Relaxed structures from a DFT study of As substituting for Si at the coincidence interface of tetragonal MoSi2(110) with N-terminated TiN(111)

They can include metastable forms and reference structures, such as a clean host or a free molecule. Learned potentials proposed many of the starting structures, and made any amorphous part.

A periodic cell (AsMo26N36Si51Ti27), relaxed in r2SCAN with the first 30 atoms held:
141
Lattice="9.0347 0 0 4.4959 7.8367 0 1.022 0.5919 23.6454" pbc="T T T"
Ti 1.481 0.875 19.153
Ti 4.508 0.895 19.246
Ti 7.517 0.874 19.198
Ti 2.994 3.488 19.2
Ti 5.972 3.499 19.177
Ti 9.009 3.476 19.153
Ti 4.486 6.066 19.177
Ti 10.533 6.091 19.246
Ti 7.482 6.087 19.255
N 4.514 2.606 20.216
N 9.011 5.101 20.225
N 6.029 5.245 20.211
N 12.02 5.245 20.216
N 7.388 7.903 20.225
N 10.524 2.616 20.314
N 10.594 7.89 20.313
N 7.52 2.629 20.369
N 13.536 7.84 20.369
Mo 9.047 1.76 21.849
Si 6.799 3.035 22.034
Si 11.227 3.023 22.005
Si 9.047 4.551 21.963
Si 13.53 7.013 22.034
Si 6.929 8.209 21.963
Si 11.17 8.223 22.036
Mo 4.515 1.828 22.251
Mo 6.718 5.645 22.257
Mo 11.346 5.633 22.251
Si 4.536 4.381 22.397
Si 8.975 6.952 22.472
Si 6.914 0.519 0.709
Si 9.103 1.788 0.654
Mo 6.88 3.101 0.736
Mo 4.598 7.043 0.737
Si 2.356 0.531 0.765
Si 4.622 1.799 0.768
Mo 2.341 3.105 0.814
Si 4.634 4.432 0.82
Si 9.152 4.398 0.764
Si 11.379 5.732 0.767
Mo 9.146 7.045 0.812
Si 6.841 5.71 0.859
Mo 3.497 1.147 3.033
Mo 8.014 1.153 3.007
Si 5.772 2.463 3.008
Si 10.269 2.458 3.027
Si 3.462 3.748 3.031
Si 7.994 3.747 3.015
Mo 5.739 5.068 3.032
Mo 10.258 5.074 3.036
Si 8.019 6.388 3.039
Si 12.532 6.393 3.007
Si 5.716 7.682 3.02
Si 10.255 7.684 3.038
Si 2.379 0.504 5.291
Si 6.911 0.508 5.284
Si 4.612 1.794 5.28
Si 9.13 1.795 5.297
Mo 2.362 3.095 5.282
Mo 6.88 3.103 5.273
Si 4.617 4.416 5.292
Si 9.143 4.414 5.283
Si 6.857 5.711 5.28
Si 11.381 5.714 5.281
Mo 4.61 7.03 5.277
Mo 9.128 7.036 5.277
Si 5.767 2.485 7.532
Mo 5.734 5.059 7.51
Mo 10.258 5.059 7.495
Si 8 6.358 7.506
Si 10.284 7.67 7.519
Mo 3.5 1.148 7.564
Mo 8.025 1.15 7.562
Si 10.261 2.453 7.598
Si 3.452 3.74 7.558
Si 8.005 3.756 7.568
Si 12.526 6.364 7.565
Si 5.725 7.675 7.558
Mo 9.167 6.973 9.638
Si 4.881 1.611 9.738
Si 4.58 4.423 9.73
Si 6.89 5.688 9.748
Si 2.444 0.309 9.772
Si 6.959 0.391 9.843
Mo 2.268 3.189 9.759
Mo 6.841 3.171 9.792
Si 9.132 4.498 9.822
Si 11.356 5.693 9.812
Mo 4.635 6.949 9.792
Si 9.046 1.773 9.976
As 3.627 2.195 11.529
Mo 1.481 1.043 11.902
Mo 8.983 3.365 12.04
Si 6.11 3.565 12.149
Si 9.108 6.96 12.115
Si 4.463 6.161 12.183
N 4.652 2.762 13.016
N 5.853 5.173 12.993
N 7.37 2.722 13.149
N 9.06 5.331 13.065
N 12.18 5.351 13.134
N 7.609 7.685 13.13
N 10.533 2.683 13.196
N 13.595 7.699 13.153
N 10.365 7.779 13.202
Ti 10.637 4.432 14.1
Ti 8.966 1.736 14.177
Ti 6.021 1.67 14.254
Ti 2.938 1.752 14.279
Ti 7.607 4.423 14.341
Ti 6.135 6.993 14.253
Ti 11.94 7.042 14.261
Ti 4.47 4.382 14.406
Ti 9.016 6.96 14.555
N 1.499 0.872 15.472
N 4.496 0.916 15.542
N 7.51 0.88 15.496
N 2.99 3.503 15.493
N 6.005 3.503 15.519
N 9.02 3.496 15.493
N 4.516 6.098 15.545
N 10.557 6.082 15.537
N 7.484 6.097 15.576
Ti 4.506 2.615 16.738
Ti 7.47 2.589 16.702
Ti 10.531 2.643 16.662
Ti 6.047 5.237 16.732
Ti 12.003 5.229 16.735
Ti 13.514 7.845 16.686
Ti 9.02 5.244 16.758
Ti 7.515 7.82 16.765
Ti 10.524 7.857 16.786
N 9.012 1.741 17.93
N 2.981 1.757 17.934
N 7.516 4.346 17.939
N 10.527 4.344 17.945
N 5.986 6.981 17.936
N 6.021 1.75 17.964
N 4.49 4.355 17.961
N 9.015 6.971 18.001
N 12.032 6.985 17.951

A slab (AsMo26N36Si51Ti27, net moment 0.8 μB), relaxed in r2SCAN with the first 30 atoms held:
141
Lattice="9.0347 0 0 4.4959 7.8367 0 0 0 35.65" pbc="T T F"
Ti 1.481 0.875 12.351
Ti 4.508 0.895 12.445
Ti 7.517 0.874 12.396
Ti 2.994 3.488 12.399
Ti 5.972 3.499 12.375
Ti 9.009 3.476 12.351
Ti 4.486 6.066 12.375
Ti 10.533 6.091 12.445
Ti 7.482 6.087 12.453
N 2.892 0.066 13.424
N 4.514 2.606 13.414
N 9.011 5.101 13.424
N 6.029 5.245 13.409
N 12.02 5.245 13.414
N 6.098 0.053 13.511
N 10.524 2.616 13.512
N 0.005 0.003 13.567
N 7.52 2.629 13.567
Mo 9.047 1.76 15.047
Si 2.433 0.372 15.161
Si 6.674 0.386 15.235
Si 2.192 3.023 15.203
Si 6.799 3.035 15.232
Si 9.047 4.551 15.161
Si 4.495 7.013 15.232
Mo 4.515 1.828 15.449
Mo 11.346 5.633 15.449
Mo 6.718 5.645 15.455
Si 4.536 4.381 15.595
Si 8.975 6.952 15.67
N 2.998 0.001 6.501
N 6.01 0.002 6.505
N 9.02 0.001 6.502
N 4.497 2.613 6.504
N 7.507 2.613 6.502
N 10.519 2.613 6.5
N 5.995 5.226 6.502
N 9.007 5.226 6.501
N 12.018 5.227 6.504
Ti 2.991 1.741 7.241
Ti 6 1.741 7.247
Ti 9.014 1.741 7.234
Ti 4.49 4.354 7.247
Ti 7.501 4.354 7.242
Ti 10.512 4.355 7.242
Ti 5.989 6.966 7.242
Ti 9 6.966 7.247
Ti 12.01 6.965 7.247
N 1.497 0.873 8.787
N 4.506 0.868 8.789
N 7.514 0.873 8.792
N 2.989 3.485 8.782
N 6.004 3.486 8.78
N 9.016 3.49 8.787
N 4.491 6.099 8.78
N 7.51 6.104 8.783
N 10.509 6.103 8.789
Ti 3.012 0.008 9.9
Ti 6.017 0.006 9.921
Ti 9.022 0 9.893
Ti 4.508 2.617 9.909
Ti 7.507 2.615 9.893
Ti 10.534 2.622 9.878
Ti 6.01 5.234 9.899
Ti 9.019 5.235 9.899
Ti 12.027 5.234 9.909
N 2.994 1.748 11.124
N 6.013 1.745 11.138
N 9.014 1.741 11.129
N 7.512 4.358 11.121
N 10.519 4.354 11.124
N 5.997 6.973 11.121
N 12.019 6.974 11.138
N 4.494 4.357 11.15
N 9.01 6.972 11.154
Si 10.126 2.385 17.5
Si 3.378 1.129 17.615
Si 7.934 1.116 17.558
Si 5.642 2.396 17.617
Mo 7.9 3.698 17.588
Si 10.174 4.995 17.614
Si 12.4 6.328 17.616
Mo 5.618 7.639 17.588
Mo 3.365 3.702 17.665
Si 5.654 5.028 17.669
Si 7.862 6.307 17.709
Mo 10.166 7.642 17.657
Si 2.24 0.445 19.87
Si 6.775 0.445 19.891
Mo 4.518 1.746 19.888
Mo 9.034 1.753 19.866
Si 2.257 3.061 19.884
Si 6.79 3.064 19.858
Si 4.482 4.349 19.889
Si 9.014 4.348 19.869
Mo 6.76 5.669 19.891
Mo 11.276 5.676 19.887
Si 4.517 6.992 19.858
Si 9.038 6.989 19.897
Si 3.397 1.108 22.146
Si 7.922 1.109 22.124
Si 5.631 2.401 22.139
Si 10.151 2.399 22.149
Mo 3.378 3.71 22.146
Mo 7.898 3.709 22.134
Si 10.166 5.022 22.141
Si 12.401 6.316 22.131
Mo 5.628 7.631 22.139
Mo 10.147 7.63 22.147
Si 5.642 5.022 22.166
Si 7.874 6.316 22.153
Si 2.259 0.431 24.427
Si 6.787 0.451 24.39
Mo 4.512 1.763 24.403
Mo 9.036 1.761 24.392
Si 6.77 3.065 24.404
Si 4.489 4.356 24.445
Si 8.992 4.36 24.402
Mo 6.755 5.661 24.404
Mo 11.281 5.667 24.399
Si 4.51 6.981 24.4
Si 9.031 6.987 24.404
Si 2.261 3.06 24.46
Si 5.645 2.418 26.649
Mo 7.892 3.727 26.618
Si 10.147 5.074 26.562
Mo 5.646 7.6 26.595
Mo 10.173 7.638 26.581
Si 3.51 1.063 26.677
Si 7.906 1.096 26.681
Si 10.076 2.292 26.671
Mo 3.364 3.736 26.722
Si 5.619 5.021 26.732
Si 12.427 6.338 26.651
Si 7.898 6.35 26.755
Mo 9.889 3.811 28.623
Si 9.936 6.303 28.637
Mo 2.317 1.655 28.696
Si 7.696 5.02 28.839
Si 6.501 6.965 28.828
As 3.367 3.858 29.24

A slab (AsMo26N36Si51Ti27, net moment 1 μB), relaxed in r2SCAN with the first 30 atoms held:
141
Lattice="9.0347 0 0 4.4959 7.8367 0 0 0 35.65" pbc="T T F"
Ti 1.481 0.875 12.351
Ti 4.508 0.895 12.445
Ti 7.517 0.874 12.396
Ti 2.994 3.488 12.399
Ti 5.972 3.499 12.375
Ti 9.009 3.476 12.351
Ti 4.486 6.066 12.375
Ti 10.533 6.091 12.445
Ti 7.482 6.087 12.453
N 2.892 0.066 13.424
N 4.514 2.606 13.414
N 9.011 5.101 13.424
N 6.029 5.245 13.409
N 12.02 5.245 13.414
N 6.098 0.053 13.511
N 10.524 2.616 13.512
N 0.005 0.003 13.567
N 7.52 2.629 13.567
Mo 9.047 1.76 15.047
Si 2.433 0.372 15.161
Si 6.674 0.386 15.235
Si 2.192 3.023 15.203
Si 6.799 3.035 15.232
Si 9.047 4.551 15.161
Si 4.495 7.013 15.232
Mo 4.515 1.828 15.449
Mo 11.346 5.633 15.449
Mo 6.718 5.645 15.455
Si 4.536 4.381 15.595
Si 8.975 6.952 15.67
N 2.998 0.001 6.501
N 6.01 0.002 6.505
N 9.02 0.001 6.502
N 4.497 2.613 6.504
N 7.507 2.613 6.502
N 10.519 2.613 6.5
N 5.995 5.226 6.502
N 9.007 5.226 6.501
N 12.018 5.227 6.504
Ti 2.991 1.741 7.242
Ti 6 1.741 7.247
Ti 9.014 1.741 7.234
Ti 4.49 4.354 7.247
Ti 7.501 4.354 7.242
Ti 10.512 4.355 7.242
Ti 5.989 6.966 7.242
Ti 9 6.966 7.247
Ti 12.01 6.965 7.247
N 1.497 0.873 8.787
N 4.506 0.868 8.789
N 7.514 0.873 8.792
N 2.989 3.485 8.782
N 6.004 3.486 8.78
N 9.016 3.49 8.787
N 4.491 6.099 8.78
N 7.51 6.104 8.783
N 10.509 6.103 8.789
Ti 3.012 0.008 9.9
Ti 6.017 0.006 9.921
Ti 9.022 0 9.893
Ti 4.508 2.617 9.909
Ti 7.507 2.615 9.893
Ti 10.533 2.622 9.878
Ti 6.01 5.234 9.899
Ti 9.019 5.235 9.899
Ti 12.027 5.234 9.91
N 2.994 1.748 11.124
N 6.013 1.745 11.138
N 9.014 1.742 11.129
N 7.511 4.358 11.121
N 10.519 4.354 11.124
N 5.997 6.973 11.121
N 12.019 6.974 11.138
N 4.494 4.357 11.151
N 9.01 6.972 11.154
Si 10.125 2.385 17.5
Si 3.379 1.129 17.615
Si 7.935 1.116 17.558
Si 5.642 2.396 17.616
Mo 7.901 3.698 17.589
Si 10.174 4.995 17.614
Si 12.4 6.328 17.616
Mo 5.619 7.639 17.589
Mo 3.365 3.702 17.666
Si 5.655 5.029 17.668
Si 7.862 6.307 17.709
Mo 10.166 7.642 17.658
Si 2.241 0.446 19.87
Si 6.776 0.446 19.891
Mo 4.518 1.746 19.89
Mo 9.034 1.753 19.867
Si 2.257 3.061 19.882
Si 6.791 3.064 19.857
Si 4.482 4.349 19.888
Si 9.014 4.348 19.869
Mo 6.76 5.67 19.891
Mo 11.277 5.676 19.888
Si 4.518 6.993 19.859
Si 9.039 6.989 19.897
Si 3.397 1.108 22.147
Si 7.922 1.11 22.128
Si 5.632 2.4 22.14
Si 10.151 2.399 22.148
Mo 3.379 3.71 22.147
Mo 7.897 3.71 22.136
Si 10.169 5.022 22.14
Si 7.875 6.318 22.149
Si 12.402 6.317 22.131
Mo 5.629 7.632 22.142
Mo 10.149 7.63 22.149
Si 5.644 5.023 22.16
Si 2.256 0.434 24.436
Si 6.788 0.45 24.398
Mo 4.514 1.758 24.406
Mo 9.03 1.764 24.396
Si 6.773 3.066 24.412
Si 4.493 4.354 24.43
Si 8.992 4.361 24.395
Mo 6.76 5.663 24.401
Mo 11.287 5.668 24.403
Si 4.51 6.986 24.403
Si 9.041 6.987 24.401
Si 2.262 3.059 24.452
Mo 7.883 3.754 26.646
Si 10.13 5.067 26.552
Mo 5.649 7.596 26.609
Mo 10.19 7.621 26.594
Si 3.516 1.062 26.693
Si 7.918 1.105 26.692
Si 10.097 2.306 26.654
Si 5.636 2.403 26.663
Mo 3.374 3.734 26.699
Si 5.614 4.998 26.684
Si 12.439 6.33 26.661
Si 7.886 6.392 26.693
Mo 9.904 3.799 28.623
Si 10.229 6.238 28.643
Mo 2.32 1.662 28.691
Si 7.794 5.127 28.793
As 6.349 6.966 29.023
Si 3.312 3.893 29.146

A slab (AsMo26N36Si51Ti27, net moment 1 μB), relaxed in r2SCAN with the first 30 atoms held:
141
Lattice="9.0347 0 0 4.4959 7.8367 0 0 0 35.65" pbc="T T F"
Ti 1.481 0.875 12.351
Ti 4.508 0.895 12.445
Ti 7.517 0.874 12.396
Ti 2.994 3.488 12.399
Ti 5.972 3.499 12.375
Ti 9.009 3.476 12.351
Ti 4.486 6.066 12.375
Ti 10.533 6.091 12.445
Ti 7.482 6.087 12.453
N 2.892 0.066 13.424
N 4.514 2.606 13.414
N 9.011 5.101 13.424
N 6.029 5.245 13.409
N 12.02 5.245 13.414
N 6.098 0.053 13.511
N 10.524 2.616 13.512
N 0.005 0.003 13.567
N 7.52 2.629 13.567
Mo 9.047 1.76 15.047
Si 2.433 0.372 15.161
Si 6.674 0.386 15.235
Si 2.192 3.023 15.203
Si 6.799 3.035 15.232
Si 9.047 4.551 15.161
Si 4.495 7.013 15.232
Mo 4.515 1.828 15.449
Mo 11.346 5.633 15.449
Mo 6.718 5.645 15.455
Si 4.536 4.381 15.595
Si 8.975 6.952 15.67
N 2.998 0.001 6.501
N 6.01 0.002 6.505
N 9.02 0.001 6.502
N 4.497 2.613 6.504
N 7.507 2.613 6.502
N 10.519 2.613 6.5
N 5.995 5.226 6.502
N 9.007 5.226 6.501
N 12.018 5.227 6.504
Ti 2.991 1.741 7.242
Ti 6 1.741 7.247
Ti 9.014 1.741 7.234
Ti 4.49 4.354 7.247
Ti 7.501 4.354 7.242
Ti 10.512 4.355 7.242
Ti 5.989 6.966 7.242
Ti 9 6.966 7.247
Ti 12.01 6.965 7.247
N 1.497 0.873 8.787
N 4.506 0.868 8.789
N 7.514 0.873 8.792
N 2.989 3.485 8.783
N 6.004 3.486 8.78
N 9.016 3.49 8.787
N 4.491 6.099 8.78
N 7.51 6.104 8.783
N 10.509 6.103 8.789
Ti 3.012 0.008 9.9
Ti 6.017 0.006 9.921
Ti 9.022 0 9.893
Ti 4.508 2.617 9.909
Ti 7.507 2.615 9.893
Ti 10.534 2.622 9.878
Ti 6.01 5.234 9.899
Ti 9.019 5.235 9.9
Ti 12.027 5.234 9.91
N 2.994 1.747 11.124
N 6.013 1.745 11.139
N 9.014 1.741 11.129
N 7.512 4.358 11.121
N 10.519 4.354 11.124
N 5.997 6.973 11.121
N 12.019 6.974 11.139
N 4.494 4.357 11.151
N 9.01 6.972 11.154
Si 10.125 2.383 17.499
Si 3.378 1.127 17.614
Si 7.934 1.114 17.558
Si 5.642 2.394 17.616
Mo 7.9 3.696 17.589
Si 10.174 4.993 17.613
Si 12.4 6.327 17.616
Mo 5.619 7.637 17.59
Mo 3.365 3.701 17.667
Si 5.655 5.027 17.669
Si 7.862 6.305 17.709
Mo 10.165 7.64 17.659
Si 2.241 0.443 19.868
Si 6.775 0.443 19.89
Mo 4.518 1.743 19.89
Mo 9.034 1.75 19.868
Si 2.257 3.058 19.882
Si 6.79 3.061 19.857
Si 4.483 4.347 19.888
Si 9.014 4.345 19.867
Mo 6.76 5.666 19.892
Mo 11.276 5.674 19.889
Si 4.517 6.99 19.859
Si 9.037 6.986 19.898
Si 3.397 1.106 22.145
Si 7.919 1.104 22.126
Si 5.632 2.397 22.141
Si 10.152 2.394 22.145
Mo 3.38 3.708 22.146
Mo 7.896 3.706 22.134
Si 10.165 5.019 22.139
Si 12.398 6.313 22.133
Mo 5.63 7.626 22.139
Si 5.644 5.018 22.162
Si 7.873 6.312 22.155
Mo 10.146 7.628 22.151
Si 2.268 0.432 24.433
Si 6.775 0.445 24.418
Mo 4.51 1.768 24.407
Mo 9.033 1.751 24.384
Si 2.266 3.064 24.449
Si 6.77 3.06 24.404
Si 8.993 4.346 24.388
Si 4.487 4.356 24.446
Mo 6.76 5.664 24.415
Mo 11.284 5.657 24.4
Si 4.522 6.982 24.375
Si 9.036 6.993 24.406
Si 10.064 5.102 26.545
Si 10.117 2.294 26.606
Mo 7.902 3.722 26.621
Si 12.465 6.364 26.609
Mo 5.65 7.593 26.598
Mo 10.191 7.627 26.57
Si 3.548 1.063 26.723
Si 7.916 1.1 26.683
Si 5.638 2.412 26.661
Mo 3.336 3.766 26.731
Si 5.611 5.003 26.73
Si 7.906 6.345 26.756
Mo 9.855 3.747 28.579
Si 11.187 5.84 28.602
Mo 2.269 1.661 28.693
Si 6.556 6.971 28.798
As 7.564 4.86 28.988
Si 3.334 3.833 29.265

A slab (AsMo26N36Si51Ti27, net moment 0.8 μB), relaxed in r2SCAN with the first 30 atoms held:
141
Lattice="9.0347 0 0 4.4959 7.8367 0 0 0 35.65" pbc="T T F"
Ti 1.481 0.875 12.351
Ti 4.508 0.895 12.445
Ti 7.517 0.874 12.396
Ti 2.994 3.488 12.399
Ti 5.972 3.499 12.375
Ti 9.009 3.476 12.351
Ti 4.486 6.066 12.375
Ti 10.533 6.091 12.445
Ti 7.482 6.087 12.453
N 2.892 0.066 13.424
N 4.514 2.606 13.414
N 9.011 5.101 13.424
N 6.029 5.245 13.409
N 12.02 5.245 13.414
N 6.098 0.053 13.511
N 10.524 2.616 13.512
N 0.005 0.003 13.567
N 7.52 2.629 13.567
Mo 9.047 1.76 15.047
Si 2.433 0.372 15.161
Si 6.674 0.386 15.235
Si 2.192 3.023 15.203
Si 6.799 3.035 15.232
Si 9.047 4.551 15.161
Si 4.495 7.013 15.232
Mo 4.515 1.828 15.449
Mo 11.346 5.633 15.449
Mo 6.718 5.645 15.455
Si 4.536 4.381 15.595
Si 8.975 6.952 15.67
N 2.998 0.001 6.501
N 6.01 0.002 6.505
N 9.02 0.001 6.502
N 4.497 2.613 6.504
N 7.507 2.613 6.502
N 10.519 2.613 6.5
N 5.995 5.226 6.502
N 9.007 5.226 6.501
N 12.018 5.227 6.504
Ti 2.991 1.741 7.242
Ti 6 1.741 7.247
Ti 9.014 1.741 7.234
Ti 4.49 4.354 7.247
Ti 7.501 4.354 7.242
Ti 10.512 4.355 7.242
Ti 5.989 6.966 7.242
Ti 9 6.966 7.247
Ti 12.01 6.965 7.247
N 1.497 0.873 8.787
N 4.506 0.868 8.789
N 7.514 0.873 8.792
N 2.989 3.485 8.783
N 6.004 3.486 8.78
N 9.016 3.49 8.787
N 4.491 6.099 8.78
N 7.51 6.104 8.783
N 10.509 6.103 8.789
Ti 3.012 0.008 9.9
Ti 6.017 0.006 9.921
Ti 9.022 0 9.893
Ti 4.508 2.617 9.909
Ti 7.507 2.615 9.893
Ti 10.534 2.622 9.878
Ti 6.01 5.234 9.899
Ti 9.019 5.235 9.899
Ti 12.027 5.234 9.91
N 2.994 1.747 11.124
N 6.013 1.745 11.139
N 9.014 1.742 11.129
N 7.511 4.358 11.121
N 10.519 4.354 11.124
N 5.997 6.973 11.121
N 12.019 6.974 11.139
N 4.494 4.357 11.151
N 9.01 6.972 11.154
Si 10.125 2.385 17.499
Si 3.378 1.129 17.614
Si 7.934 1.116 17.558
Si 5.642 2.396 17.616
Mo 7.9 3.698 17.59
Si 10.173 4.995 17.614
Si 12.4 6.328 17.616
Mo 5.618 7.639 17.59
Mo 3.365 3.703 17.667
Si 5.654 5.029 17.669
Si 7.862 6.307 17.709
Mo 10.165 7.641 17.659
Si 2.241 0.445 19.866
Si 6.775 0.445 19.892
Mo 4.518 1.746 19.89
Mo 9.034 1.752 19.87
Si 2.257 3.061 19.884
Si 6.79 3.063 19.858
Si 9.014 4.348 19.867
Si 4.484 4.351 19.886
Mo 6.76 5.67 19.895
Mo 11.276 5.676 19.888
Si 4.516 6.992 19.859
Si 9.036 6.988 19.899
Si 3.396 1.107 22.139
Si 7.918 1.107 22.125
Si 5.632 2.401 22.142
Si 10.148 2.397 22.149
Mo 3.381 3.713 22.142
Mo 7.897 3.709 22.136
Si 10.164 5.024 22.134
Si 12.399 6.316 22.134
Mo 5.628 7.631 22.14
Si 5.644 5.022 22.168
Si 7.873 6.316 22.164
Mo 10.146 7.63 22.151
Si 2.267 0.432 24.425
Si 6.774 0.446 24.417
Mo 4.506 1.767 24.392
Mo 9.017 1.755 24.401
Si 2.275 3.076 24.411
Si 6.766 3.066 24.404
Si 8.994 4.354 24.387
Mo 6.765 5.664 24.422
Mo 11.286 5.657 24.393
Si 4.52 6.985 24.377
Si 9.037 6.991 24.41
Si 4.504 4.365 24.46
Si 10.232 2.323 26.523
Si 10.06 5.128 26.545
Si 5.594 2.461 26.632
Mo 7.926 3.709 26.616
Si 12.492 6.291 26.585
Mo 5.648 7.604 26.57
Mo 10.2 7.637 26.569
Si 3.551 1.054 26.693
Mo 3.349 3.747 26.722
Si 7.907 6.401 26.806
Si 5.671 5.021 26.886
As 7.951 1.113 26.954
Mo 9.866 3.696 28.543
Si 11.214 5.798 28.593
Mo 2.254 1.615 28.659
Si 7.695 4.954 28.848
Si 6.465 6.871 28.84
Si 3.338 3.778 29.262

A slab (Mo26N36Si52Ti27, net moment 1.1 μB), relaxed in r2SCAN with the first 30 atoms held:
141
Lattice="9.0347 0 0 4.4959 7.8367 0 0 0 35.65" pbc="T T F"
Ti 1.481 0.875 12.351
Ti 4.508 0.895 12.445
Ti 7.517 0.874 12.396
Ti 2.994 3.488 12.399
Ti 5.972 3.499 12.375
Ti 9.009 3.476 12.351
Ti 4.486 6.066 12.375
Ti 10.533 6.091 12.445
Ti 7.482 6.087 12.453
N 2.892 0.066 13.424
N 4.514 2.606 13.414
N 9.011 5.101 13.424
N 6.029 5.245 13.409
N 12.02 5.245 13.414
N 6.098 0.053 13.511
N 10.524 2.616 13.512
N 0.005 0.003 13.567
N 7.52 2.629 13.567
Mo 9.047 1.76 15.047
Si 2.433 0.372 15.161
Si 6.674 0.386 15.235
Si 2.192 3.023 15.203
Si 6.799 3.035 15.232
Si 9.047 4.551 15.161
Si 4.495 7.013 15.232
Mo 4.515 1.828 15.449
Mo 11.346 5.633 15.449
Mo 6.718 5.645 15.455
Si 4.536 4.381 15.595
Si 8.975 6.952 15.67
N 2.998 0.001 6.501
N 6.01 0.002 6.505
N 9.02 0.001 6.502
N 4.497 2.613 6.504
N 7.507 2.613 6.502
N 10.519 2.613 6.5
N 5.995 5.226 6.502
N 9.007 5.226 6.501
N 12.018 5.227 6.504
Ti 2.991 1.741 7.241
Ti 6 1.741 7.247
Ti 9.014 1.741 7.234
Ti 4.49 4.354 7.247
Ti 7.501 4.354 7.242
Ti 10.512 4.355 7.242
Ti 5.988 6.966 7.242
Ti 9 6.966 7.247
Ti 12.01 6.965 7.247
N 1.497 0.873 8.787
N 4.506 0.868 8.789
N 7.514 0.873 8.792
N 2.989 3.485 8.782
N 6.004 3.486 8.78
N 9.016 3.49 8.787
N 4.491 6.099 8.78
N 7.51 6.104 8.783
N 10.509 6.103 8.789
Ti 3.012 0.008 9.9
Ti 6.017 0.006 9.921
Ti 9.022 0 9.893
Ti 4.508 2.617 9.909
Ti 7.507 2.615 9.893
Ti 10.534 2.622 9.878
Ti 6.01 5.234 9.899
Ti 9.019 5.235 9.899
Ti 12.027 5.234 9.909
N 2.994 1.748 11.124
N 6.013 1.745 11.138
N 9.014 1.741 11.129
N 7.511 4.358 11.121
N 10.519 4.354 11.124
N 5.997 6.973 11.121
N 12.019 6.974 11.138
N 4.494 4.357 11.15
N 9.01 6.972 11.154
Si 10.125 2.385 17.5
Si 3.378 1.129 17.615
Si 7.934 1.116 17.559
Si 5.642 2.396 17.617
Mo 7.9 3.698 17.587
Si 10.174 4.995 17.614
Si 12.4 6.328 17.616
Mo 5.618 7.639 17.588
Mo 3.365 3.703 17.665
Si 5.654 5.029 17.669
Si 7.862 6.307 17.709
Mo 10.166 7.642 17.657
Si 2.241 0.445 19.87
Si 6.775 0.445 19.891
Mo 4.517 1.746 19.888
Mo 9.034 1.753 19.865
Si 2.257 3.061 19.883
Si 6.79 3.064 19.858
Si 4.483 4.35 19.889
Si 9.014 4.348 19.869
Mo 6.76 5.67 19.891
Mo 11.276 5.676 19.886
Si 4.517 6.992 19.858
Si 9.037 6.989 19.898
Si 3.397 1.108 22.147
Si 7.92 1.109 22.124
Si 5.631 2.401 22.141
Si 10.151 2.398 22.146
Mo 3.379 3.711 22.144
Mo 7.896 3.711 22.132
Si 10.166 5.023 22.14
Si 12.402 6.317 22.132
Mo 5.629 7.63 22.138
Mo 10.147 7.63 22.145
Si 5.642 5.022 22.167
Si 7.873 6.316 22.156
Si 2.261 0.431 24.43
Si 6.786 0.45 24.392
Mo 4.515 1.761 24.402
Mo 9.031 1.761 24.381
Si 2.265 3.062 24.446
Si 6.769 3.066 24.407
Si 4.496 4.36 24.449
Si 8.99 4.359 24.395
Mo 6.757 5.663 24.411
Mo 11.282 5.669 24.396
Si 4.51 6.981 24.399
Si 9.032 6.988 24.408
Si 10.127 5.069 26.543
Si 10.106 2.298 26.625
Mo 7.897 3.721 26.62
Mo 5.641 7.605 26.595
Mo 10.182 7.631 26.587
Si 3.522 1.067 26.697
Si 7.914 1.1 26.679
Si 5.642 2.42 26.658
Mo 3.365 3.743 26.707
Si 12.43 6.336 26.658
Si 5.619 5.022 26.781
Si 7.896 6.361 26.759
Mo 9.865 3.787 28.595
Si 10.074 6.254 28.634
Mo 2.295 1.67 28.683
Si 7.701 5.033 28.847
Si 6.503 6.973 28.837
Si 3.257 3.926 29.153
